Simulation summary

With r²SCAN+rVV10, we obtain for the reaction O-H* + MoF6 → O-MoF5* + HF on a-MoO$_{3}$ surface (4.1 OH nm⁻²) representing the native oxide of molybdenum (simulation cell cross-section 1.46 nm²) (remark: not checked against measurements; one patch of a glass that a learned potential made) a reaction energy between isolated reactants and isolated products of -0.03 eV.
Calculations on an NbOI2-type monolayer of NbOCl2 (at -4% biaxial strain, relaxed from a polar start) with r²SCAN+rVV10 (remark: not checked against measurements; it has no polar well) yield an E$_{v}$(S) vs. top-surface vacuum level of -6.305 eV and a conduction band minimum at Γ relative to the top vacuum level of -5.241 eV.
Calculations on an O atom (neighbours Ga at 1.89 Å (which has 4 O), In at 2.07 Å (5 O), In at 2.14 Å (4 O); 2.32 Å from the defect) at an O vacancy (charge +1; the missing O was bonded to 3 In and 1 Zn; nearest metals Zn at 1.8 Å, In at 2.0 Å, In at 2.3 Å, In at 2.5 Å and Ga at 3.6 Å) in amorphous InGaZnO$_{4}$ with HSE06 on r²SCAN geometries (remark: a learned potential made the glass; this form is never the stable one in HSE06) yield a N$_{s}$↑ − N$_{s}$↓ in the atom's PAW sphere of 0.009 electrons and an atomic p spin population (PAW sphere) of 0.069 electrons.
Calculations on CF$_{4}$ on clean Ta(110) (not dissociated, surface concentration 0.81E14 cm-2) with r²SCAN+rVV10 (remark: the program warned about an electronic state) yield a total Bader charge summed over the adsorbate atoms, net of nuclear charge of -0.06 e and a work function shift upon adsorption of -0.11 eV.
With HSE06, we obtain for a vacancy of C next to interstitial H in 3C-SiC (F-43m) (3C polytype, charge 0, spin 1/2, about C2v symmetry, nucleus: Si with 3 C at 1.88 to 1.97 Å, 3.18 Å from the atom with the most spin, mean of 2 alike) a ∫(ρ↑ − ρ↓) dV over the atom's Voronoi cell of 0.036 electrons, a N$_{s}$↑ − N$_{s}$↓ in the atom's PAW sphere of -0.001 electrons, a PAW-sphere p spin population of the atom of -0.001 electrons and a d-projected spin magnetization within the atom's PAW sphere of 0.007 electrons.
Calculations on the RP-type layered perovskite Ba$_{2}$ZrO$_{4}$ (stress-free, space group P42/ncm, the ideal Ruddlesden-Popper cell's axes a ≤ b, single domain at 0 K and fixed strain) with LDA (remark: functionals give different space groups) yield an orientationally averaged static dielectric constant of 38.5, a static relative permittivity along the a axis of 47.8, a static dielectric constant along b of 47.8 and a static permittivity ε$_{c}$ of 19.7.
Calculations on the aqueous conversion of [Ce(C6H4O2)(OH)(H2O)4] (distorted pentagonal bipyramidal, doublet, ligand bound by 2 phenolic O) to [Ce(C6H4O2)(OH)(H2O)2] (trigonal bipyramidal, doublet, ligand bound by 2 phenolic O) (balanced by liquid water; ligand, in any protonation state: catecholate) with PBE0-D3(BJ)/SMD//B3LYP-D4 with no outer waters (remark: not checked against measurements) yield a standard Gibbs energy change at 25 °C of -8.3 kJ/mol.
With RPBE on rescaled r²SCAN cells, we obtain for amorphous Zr$_{41}$Si$_{11}$N$_{48}$ (equal spin-up and spin-down densities imposed) (remark: not checked against measurements; a learned potential made the glass) a density of 5.31 g/cm^3.
With rev-vdW-DF2//r²SCAN+rVV10, we obtain for the reaction N-H* + MoO2Cl2 → N-MoO2Cl* + HCl at a full inhibitor layer of benzenethiol (bound by PhSH + NH2* → C6H5S* + NH3; 3.4 per nm²) on amorphous Si3N4 with 4.3 NH2 and 4.3 NH per nm² (1.16 nm² cell) (remark: not checked against measurements; its edge-sharing tetrahedra may be unusually reactive; one patch of a glass that a learned potential made; the slab has a lower form) a ΔE‡ relative to the separated reactants of 0.93 eV, a barrier height measured from the adsorbed state of 1.34 eV, an energy change of reaction from isolated reactants to adsorbed products of 0.51 eV and a reaction energy between isolated reactants and isolated products of 0.77 eV.
With r²SCAN-D4//ωB97X-D3(BJ), we obtain for the gas-phase dissociation Pt(CO)2(NCMe) → Pt(CO)(NCMe) + CO (NCMe: acetonitrile) (remark: not checked against measurements) a bond cleavage energy at 0 K of 0.91 eV.
With RPBE//r²SCAN+rVV10, we obtain for the reaction SiHCl(g) → SiHCl* (addition to dangling bonds; the Si atom bridges the two sites) at two neighbouring rebonded atoms at a step's foot (bare Si and bare Si) on otherwise H-passivated Si(001)-2×1 surface with rebonded SB steps (periodic surface cell, 4.73 nm²) (remark: not checked against measurements) a ΔE$_{rxn}$ from the separated reactants to the product of -3.15 eV.
With r²SCAN+rVV10, we obtain for the reaction [CH3O]* + Ru(EtCp)2 → EtCp* + [CH3O]Ru(EtCp)* (Ru(EtCp)2 = bis(ethylcyclopentadienyl)ruthenium) at a full inhibitor layer of trimethoxy(phenyl)silane (bound by SiPh(OMe)3 → SiC8H11O2* + CH3O*; 1.1 per nm²), less one molecule per cell, on clean TiN(100) surface (simulation cell cross-section 1.78 nm²) (remark: an unconfirmed saddle; its electronic state is in doubt) a Bader partial charge on the reacting Ti atom in the transition-state structure of 1.85 e, a Bader partial charge on the reacting O atom in the transition-state structure of -1.19 e and a Bader partial charge on the reacting Ru atom in the transition-state structure of 0.72 e.
Calculations on a C atom (in CHO2; bonded to H and 2 O) of reacted HCOOH (split into CHO2 (on Hf) and H (on O)) on surface-hydroxylated m-HfO$_{2}$($\bar{1}$11) (2.3 OH_t and 2.3 OH_br per nm²) (surface concentration Γ = 0.76 nm⁻²) with r²SCAN on r²SCAN+rVV10 geometries (remark: other products may be lower; less sure, as electrons probably drifted into a level that the hole pulls down) yield a Q$_{Bader}$ of C (final state, incl. core-hole charge) of 0.52 e and a Bader electrons gained by the adsorbate upon core-hole creation (overestimates the charge transfer) of 0.33.
With r²SCAN+rVV10, we obtain for the band of the skeletal bend at Ge bonded to three Ge and N (mixed with the torsion of CH3 bonded to N; motion of the slab's own bonds; one mode per cell) at the reacting site after the step Ge-H* + SiMe3(NMe2) → Ge-NMe2* + SiHMe3 on hydrogen-terminated germanium (100)-(2×1) with one hydrogen atom at each end of every dimer (supercell cross-section 1.3 nm²) (remark: not checked against measurements; this method's intensities are noisy on Si and Ge, and weak ones by twofold or more; the product may have lower forms) an integrated IR absorption intensity per cell, polarised along the surface normal of 0.0 km/mol.
With harmonic transition-state theory on r²SCAN+rVV10//rev-vdW-DF2, we obtain for the reaction Ru(dmpd)2* → Ru(CH3C(CH)CHC(CH2)CH3)(dmpd)* + H* on Ru(0001) precovered with 10.1 H per nm² (1.59 nm² cell, dmpd: 2,4-dimethylpentadienyl) (remark: the same calculation in rev-vdW-DF2 missed its lab check on clean surfaces' barriers; the barrier may be too high, as the path starts above the reactants' lowest state; the search may have missed a lower arrangement of the layer; any barrier to entering the layer is left out; only an estimate, as no saddle converged; may be too fast, as any rise to the separated fragments isn't counted) a log10(reaction probability per collision from the gas) at 300 °C, site blocking by the layer ignored of 0.0.
Calculations on a B atom occupying a Si lattice site (B$_{Si}$) in FeSi-type RuSi (growth conditions chosen to minimise the dopant's formation energy, chemical potentials of -0.37 eV (B) and -0.98 eV (Si) referenced to the elements) with r²SCAN with HSE06 band edges + a hydrogenic model with r²SCAN's band mass (remark: an unsure finite-size correction; not checked against measurements) yield a formation energy E$_{f}$ of the defect with charge 0 for a Fermi level at the top of the valence band of 1.55 eV.
Calculations on atomic Cl adsorbed on Al-terminated θ-CuAl2(001) precovered with 2.7 Al per nm² (cell cross-section 1.46 nm^2) with r²SCAN+rVV10//rev-vdW-DF2 (remark: the same calculation in rev-vdW-DF2 missed its lab check on clean surfaces) yield a binding energy to the surface (negative if bound) of -4.40 eV and a ΔE$_{ads}$ relative to the clean surface (positive = weaker adsorption) of -0.49 eV.
With r²SCAN ΔSCF on HSE06 geometries, we obtain for an O atom (bonded to 2 Si at 1.65 to 1.66 Å with an angle of 140°; 1.7 Å from the defect's centre; at the Si/SiO2 interface at the channel's lower face) at a Si dangling bond (backed by two Si and one O) (charge 0; spin moment 1 μB; 0.4 Å into the Si from the Si/SiO2 interface at the channel's lower face) in a stack of HfO$_{2}$/SiO$_{2}$ (La-doped) on Si(001) (remark: atoms' shifts narrowly missed their lab check; one small model of the interface; the mean of any spin-split line) an O 1s core-level shift (CLS) referenced to the same atom in the defect-free cell of -0.08 eV.
With r²SCAN, we obtain for centrosymmetric orthorhombic (Pbcn) HfO$_{2}$ with Te dopants on 6.25% of the metal sites (0 GPa, Hf$_{30}$Te$_{2}$O$_{64}$ quasirandom supercell, single configuration) (remark: not checked against measurements) a shortest lattice parameter of the pseudocubic cell of 4.933 angstrom, an intermediate axis length of the pseudocubic unit cell of 5.239 angstrom and a longest edge of the pseudocubic cell of 5.736 angstrom.
Calculations on AsPd$_{2}$ (#189) (structure optimized with r2SCAN) with LAK yield a Sharvin conductance per unit area through the (0001) plane of 0.497 ×10¹⁵ S/m², a Sharvin conductance per unit area through the (10$\bar{1}$0) plane of 0.524 ×10¹⁵ S/m², a Sharvin conductance per unit area through the (11$\bar{2}$0) plane of 0.532 ×10¹⁵ S/m² and a Sharvin conductance per unit area through the (10$\bar{1}$1) plane of 0.498 ×10¹⁵ S/m².
With RPBE, we obtain for Si at the Σ5 (210)[001] symmetric tilt grain boundary in fcc Ir (one solute atom per 0.83 nm²) (remark: only its sign in r2SCAN was checked against measurements; the fracture surfaces are metastable) a Rice-Wang strengthening energy per solute atom (positive = strengthening, negative = embrittling), solute in its most stable site on either fracture surface of -0.94 eV.
With DD-RSH-CAM, we obtain for the Cr interstitial (Cr$_{i}$) in 2H-S$_{2}$W (remark: a lower state may be missing; a less sure level; less sure for a partly filled d or f shell; this method missed its lab check) a (2+/1+) CTL above the VBM of 0.33 eV and a (2+/1+) CTL below the CBM of 1.29 eV.
Calculations on CH$_{3}$N(C)CHC adsorbed on the Co(0001) surface with rev-vdW-DF2 (remark: this method missed its lab check) yield an E$_{form}$ (ref. CH$_{4}$(g), NH$_{3}$(g), H$_{2}$(g)) of 4.67 eV.
Calculations on the WSe$_{2}$/H-MoSTe heterobilayer (AbA CbC stacking, Janus layer Te–Mo–S, all listed bottom to top) (atomic planes listed from the bottom, A/B/C for anions, layers strained to share one in-plane unit cell) with RPA@PBEsol on r²SCAN+rVV10 geometries (remark: not checked against measurements; sensitive to the layer spacing, which this method didn't relax) yield a total energy relative to the AbA BaB configuration of 31.91 meV per unit cell.